F adsorbed on clean diamond C(100)-2×1 with unbuckled dimers, 15.8 atoms/nm², reaction HF(g) → F(surface) + 1/2 H2(g), 1.01 nm² surface cell / HSE06//r2SCAN+rVV10 (remark: r2SCAN+rVV10 missed its lab check on metals; r2SCAN+rVV10's magnetism here may be an artefact) / mean energy change of the reaction on going from zero to this coverage: -0.81 eV
N outdiffusion at Ir(211) (stepped surface), 1.4 × 10¹⁴ N atoms/cm², migration from the most favorable site 2.15–4.3 Å deep to the most favorable one no deeper than 2.15 Å / rev-vdW-DF2 + harmonic transition-state theory / base-10 logarithm of the rate constant in s⁻¹ at 200 °C: -4.8 / base-10 logarithm of the rate constant in s⁻¹ at 300 °C: -1.6 / base-10 logarithm of the rate constant in s⁻¹ at 400 °C: 0.6
beta-silicon nitride, interstitial Pt atom (Pt_i), total spin moment of 0 μB in the 0 charge state and 1 μB in the -1 charge state / HSE06 (remark: one charge is never the lowest (negative U)) / trap level Et − Ev (0/-): 4.23 eV / trap depth Ec − Et (0/-): 1.54 eV
the reaction CH2NH* → CHNH* + H* on Al/Ni-terminated NiAl(110) / RPBE//rev-vdW-DF2 / activation energy (Ea) relative to the adsorbed reactant state: 0.58 eV / ETS − E(gas-phase reactant): 0.21 eV
gas-phase reaction Ag(OEt) → Ag + OEt / PBE0-D3(BJ) (remark: not checked against measurements) / BDE at 298 K: 157.9 kJ/mol / ΔS(298 K, 1 bar) for the reaction: 124 J/(mol K)
neutral Be atom interacting with a neutral I atom in vacuum, lowest-energy electronic solution found, vs. two non-interacting atoms / scalar-relativistic PBE0 (remark: not checked against measurements; the basis may hold a barely bound electron too tightly) / interaction potential at an internuclear distance of 0.3 Å: 1739.4 eV
amorphous InGaZnO4, O atom (bonded to 1 In, 1 Ga and 2 Zn; 2.61 Å from the defect) at interstitial H (charge -1; as H on metal; nearest metals Ga at 1.6 Å, Zn at 1.8 Å, Zn at 2.9 Å, Ga at 3.1 Å and Zn at 3.5 Å) / HSE06 on r2SCAN geometries (remark: such values missed their lab check; a learned potential made the glass; usually not the lowest form at this charge; includes a lasting rearrangement of the glass) / ¹⁷O quadrupole coupling constant (C_Q): -1.63 MHz
neutral Fe atom interacting with a neutral Ge atom in vacuum, lowest-energy electronic solution found, vs. two non-interacting atoms / scalar-relativistic ωB97M-V (remark: not checked against measurements) / interaction potential at an internuclear distance of 0.6 Å: 713.8 eV / interaction potential at an internuclear distance of 0.7 Å: 427.1 eV / interaction potential at an internuclear distance of 0.8 Å: 260.7 eV / interaction potential at an internuclear distance of 0.9 Å: 159.2 eV / interaction potential at an internuclear distance of 1 Å: 97.91 eV / interaction potential at an internuclear distance of 1.1 Å: 60.62 eV
am-SiO2 with a surface OH concentration of 4.1 per nm², N atom (in C12H33HfN4; bonded to H, 2 C and Hf; donating an H bond to O) of reacted Hf(NEtMe)4 (turned into C12H33HfN4 (with H from the slab, on O)), adsorbate coverage of 0.69 per nm² / HSE06 ΔSCF on r2SCAN+rVV10 geometries (remark: its lab check passed, but had no case like this; one small patch, and a learned potential made the glass; the surface is metastable, as it has a lower form; other products may be lower) / N 1s XPS binding energy referred to the vacuum level of the surface before adsorption and calibrated to a single measured peak: 404.76 eV
zinc blende aluminum arsenide, Ti incorporated on the Al sublattice (Ti_Al), 1E20 defects/cc, defect charge +1, free-carrier scattering off / PBEsol (partly with r2SCAN force constants) + T-matrix and Boltzmann transport (remark: the same calculation in r2SCAN missed its lab check on dopants that give free carriers; the defect's scattering is probably a little low) / kL (T = 200 K): 46.6 W/mK / kL (T = 400 K): 26.8 W/mK / kL (T = 600 K): 18.8 W/mK
the gas-phase dissociative ionization e⁻ + TiF(NMe2) → Ti(NMe2) + F⁺ + 2 e⁻ / CCSD(T)//ωB97X-D3(BJ) (remark: not checked against measurements; a ground state's spin is unsure) / thermochemical threshold at 0 K: 24.00 eV
bare Cu(111) surface, reaction HfCp(NMe2)3 → Hf(C5H5)(NMe2)2* + NMe2* (HfCp(NMe2)3 = (cyclopentadienyl)tris(dimethylamido)hafnium) at a full inhibitor layer of acetylacetone (enol) (bound by Hacac → C5H7O2* + ½ H2; 2.7 per nm²), less one molecule per cell,, 1.48 nm² supercell / r2SCAN+rVV10 (remark: not checked against measurements; the inhibitors move aside, over an unknown barrier) / reaction energy from the separated reactants to the adsorbed products: -0.19 eV